{"compound": "disordered RuO2 adlayer on Ru(0001) with surface OH coverage of 3.8 per nm² (model of native RuOx on Ru)", "system": "reaction C6H6N* + H2O → aniline + OH* at a full inhibitor layer of aniline (bound by aniline + OH* → C6H6N* + H2O; 3.8 per nm²), supercell area of 1.57 nm²", "method": "r2SCAN+rVV10", "remark": "this method missed its lab check on layers' densities and losses; a higher saddle may lie on the way; its electronic state is in doubt; one patch of a glass that a learned potential made", "surface reaction barrier starting from the adsorbed state [eV]": 1.15}
{"compound": "rutile SnO2(110) terminated by 4.7 terminal and 4.7 bridging OH groups per nm²", "system": "reaction C3H9OSi* + H* → C3H10OSi at a full inhibitor layer of (dimethylamino)trimethylsilane (bound by SiMe3(NMe2) + H* → SiC3H9* + C2H7N; 2.3 per nm²), supercell area of 1.29 nm²", "method": "transition-state theory on HSE06-D3(BJ)//r2SCAN+rVV10", "remark": "r2SCAN+rVV10 missed its lab check on layers' densities and losses; sensitive to the slab's thickness", "Ea,des of the gaseous product at 250 °C (Arrhenius) [eV]": 2.14, "log10[k_des(product) (s⁻¹)] at 250 °C": -1.8}
{"compound": "amorphous HfO2 surface with an OH density of 6.7 nm⁻²", "system": "reaction O-H* + Hf(MeCp)2Me2 → O-Hf(MeCp)Me2* + MeCpH (Hf(MeCp)2Me2 = dimethylbis(methylcyclopentadienyl)hafnium) at a full inhibitor layer of acetylacetone (enol) (bound by Hacac + OH* → C5H7O2* + H2O; 3.3 per nm²), in-plane cell area 1.19 nm², pressure of the gas 10 Pa", "method": "transition-state theory on r2SCAN+rVV10", "remark": "not checked against measurements; from a constrained structure, not a true saddle; one patch of a glass that a learned potential made; with estimated vibrations", "log10 of the attempt frequency for reaction from the adsorbed state in s⁻¹ at 250 °C": 11.9, "log10 k_fwd (k_fwd in s⁻¹, adsorbed reactant) at 250 °C": -33.9}
{"compound": "methylated amorphous SiO2 (a model of SiOCH), with 2.8 Si-CH3 and 1.4 OH per nm², carrying the product of O-H* + Mo(NMe2)4 → O-Mo(NMe2)3* + HNMe2", "system": "reaction Mo(NMe2)3* + H2 → MoH(NMe2)2* + HNMe2, supercell area of 1.45 nm²", "method": "r2SCAN+rVV10", "remark": "one patch of a glass that a learned potential made; the reference surface isn't in its lowest form; the reference surface relaxed to a lower form; the slab may have a lower form", "net Bader charge of the reacting Mo atom at the TS [e]": 1.92, "net Bader charge of the reacting N atom at the TS [e]": -1.16}
{"compound": "bare Ru(0001)", "system": "bis(acetylacetonato)dicarbonylruthenium adsorbed on a full inhibitor layer of acetylacetone (enol) (bound by Hacac → C5H7O2* + ½ H2; 2.5 per nm²), less one molecule per cell,, 1.57 nm² cell", "method": "optB88-vdW//r2SCAN+rVV10", "remark": "not checked against measurements", "molecular ΔE_ads (negative for binding) [eV]": -1.43}
{"compound": "clean TiN(100)", "system": "MoO2Cl2 adsorbed on a full inhibitor layer of octylphosphonic acid (bound by OctPO3H2 → PC8H18O3* + ½ H2; 5.0 per nm²), supercell area of 1.78 nm²", "method": "rev-vdW-DF2//r2SCAN+rVV10", "remark": "not checked against measurements", "molecular ΔE_ads (negative for binding) [eV]": -0.32}
{"compound": "bare Mo(110)", "system": "reaction MoF6 → MoF5* + F* at a full inhibitor layer of acetylacetone (enol) (bound by Hacac → C5H7O2* + ½ H2; 3.3 per nm²), 1.54 nm² cell, gas at 10 Pa", "method": "transition-state theory on r2SCAN+rVV10", "remark": "not checked against measurements; each molecule is taken to wait as the bound ion; the adsorbed precursor is ionized, so this holds only at about one per cell; with estimated vibrations", "log10 of the attempt frequency for reaction from the adsorbed state in s⁻¹ at 400 °C": 12.3, "log10 k_fwd (k_fwd in s⁻¹, adsorbed reactant) at 400 °C": 0.2}
{"compound": "pristine Co(0001)", "system": "reaction C4H9S* + H2 → BuSH + H* at a full inhibitor layer of butanethiol (bound by BuSH → C4H9S* + ½ H2; 6.1 per nm²), in-plane cell area 1.47 nm², pressure of the gas 10 Pa", "method": "transition-state theory on r2SCAN+rVV10", "remark": "this method missed its lab check on layers' densities and losses; a higher saddle may lie on the way; a lower path may exist; the saddle may be that of another motion", "log10 of the reverse rate constant in s⁻¹ at 250 °C": 7.3, "log10 of the reactive sticking probability at 250 °C": -13.0}
{"compound": "amorphous Al2O3 with no terminating surface groups", "system": "reaction Ru(tmm)(CO)3 → Ru(tmm)(CO)2* + CO (Ru(tmm)(CO)3 = tricarbonyl(trimethylenemethane)ruthenium), supercell area of 1.11 nm²", "method": "r2SCAN+rVV10", "remark": "one patch of a glass that a learned potential made", "reaction energy for desorption of the gaseous product [eV]": 0.24}
{"compound": "hydroxylated hexagonal La2O3(0001) (10.0 OH/nm²)", "system": "tetrakis(dimethylamido)hafnium adsorbed on a full inhibitor layer of aniline (bound by aniline + OH* → C6H6N* + H2O; 3.3 per nm²), less one molecule per cell,, supercell area of 1.20 nm²", "method": "transition-state theory on ωB97M-V//r2SCAN+rVV10", "remark": "not checked against measurements; the slab has a lower form; the surface has many forms, and lower ones may exist; with estimated vibrations", "Arrhenius parameter Ea of molecular desorption at 250 °C [eV]": 0.93, "log10 of the molecular desorption rate constant in s⁻¹ at 150 °C": 7.9, "log10 of the molecular desorption rate constant in s⁻¹ at 250 °C": 10.1, "log10 of the molecular desorption rate constant in s⁻¹ at 350 °C": 11.5}
{"compound": "W native oxide, modeled as a-WO3 with 4.1 OH/nm²", "system": "H2O adsorbed on a full inhibitor layer of 3-hexyne (bound by hexyne + H* → C6H11*; 2.7 per nm²), supercell area of 1.46 nm²", "method": "transition-state theory on HSE06-D3(BJ)//r2SCAN+rVV10", "remark": "r2SCAN+rVV10 missed its lab check on layers' densities and losses; one patch of a glass that a learned potential made", "log10 of the molecular desorption rate constant in s⁻¹ at 150 °C": 12.9}
{"compound": "bare C54-TiSi2(001)", "system": "reaction Hf(NMe2)4 → C8H23HfN4* + H* (by C-H scission; Hf(NMe2)4 = tetrakis(dimethylamido)hafnium) at a full inhibitor layer of butanethiol (bound by BuSH → C4H9S* + H*; 5.1 per nm²), 1.57 nm² cell, gas at 10 Pa", "method": "transition-state theory on optB88-vdW//r2SCAN+rVV10", "remark": "not checked against measurements; a higher saddle may lie on the way; an unconfirmed saddle; the slab has a lower form; with estimated vibrations", "log10 k_fwd (k_fwd in s⁻¹, adsorbed reactant) at 250 °C": -22.2, "log10 of the reactive sticking probability at 250 °C": -34.9}